Q: What does MACE-MPA-0 (machine-learned potential) give for Ge2PtSr (R-3m, rhombohedral)?
A: The heat of formation is -0.7 eV atom⁻¹.

Task: estimate the r2SCAN meta-GGA result for AlGa2N4Y (C2/m, monoclinic).
Answer: average electron effective mass 0.38 m₀

Task: estimate the HSE06+D3(BJ) result for Hf3S5Te3Zr (P3m1, trigonal) (ε_biax = +2.4% in the (0001) plane).
Answer: computed energy gap 0.4 eV

Q: What does HSE06 hybrid DFT give for Cd2SSe (Cccm, orthorhombic)?
A: The ρ_calc is 6.438 g/cc, the nearest-neighbor distance averaged over all atoms is 2.747 Å, the lattice parameter along the a axis is 7.885 Å, the b lattice parameter is 11.14 Å and the cell parameter along the c axis is 7.890 Å.

Task: estimate the DFT (PBEsol) result for Ga6InP4Sb3 (Cm, monoclinic) (uniaxial strain ε = +1% along [010]).
Answer: strain energy per atom 0.666 meV per atom and applied uniaxial stress (σ > 0 for tension) 0.953 GPa

Task: estimate the DFT (PBEsol) result for Co2PtW (P4/mmm, tetragonal).
Answer: B0 311 GPa

Task: estimate the r2SCAN meta-GGA result for Ti2Ir4Ni2B (I4/mmm).
Answer: elastic modulus C33 384.2 GPa, elastic modulus C44 84.36 GPa, Poisson's ratio (Hill) 0.330, polycrystalline longitudinal sound velocity 5.372 km/s, S-wave velocity of the polycrystalline material 2.704 km/s and θD^el 385.1 K

Q: What does TASK give for Lu2ZnPtO6 (C2/m)?
A: The computed energy gap is 2.5 eV.

Task: estimate the rVV10 result for C8H6I4 (P-1, triclinic) (at a pressure of 4.5 GPa).
Answer: computed Eg (direct) 2.027 eV

Task: estimate the mBEEF result for C2LuPt (P4/nmm, tetragonal) (remark: doubtful: it includes the strain energy of another functional's geometry).
Answer: heat of formation -0.1 eV atom⁻¹

Task: estimate the r2SCAN meta-GGA result for MgCo2Sn (P4/mmm).
Answer: heat of formation 0.1 eV atom⁻¹

Task: estimate the r2SCAN meta-GGA result for Au4Se5Si2Te (Cm, monoclinic).
Answer: ρ_calc 7.062 g/cc, nearest-neighbor distance averaged over all atoms 2.383 Å, lattice parameter along the a axis 8.627 Å, b lattice parameter 12.36 Å, cell parameter along the c axis 6.848 Å and angle between the a and c axes of the conventional cell 118.3 degrees